Simulation summary

At the PBE level, HfTiSi2C4 (11-20) [#156] (8.1 Å slab) shows a surface energy γ of 1.45 J m-2. At the PBE level, TiTaCN (11-20) [#160] (4.6 Å slab) (remark: doubtful: it includes the strain energy of another functional's geometry) shows a surface energy γ of 3.16 J m-2. At the PBE level, TiNbSi2 (100) [#71] (7.1 Å slab) shows a surface energy γ of 1.89 J m-2. According to LDA, CuPt-type InGaP2 (11-20) (8.0 Å slab) (remark: doubtful: it includes the strain energy of another functional's geometry) has a surface energy γ of 0.81 J m-2.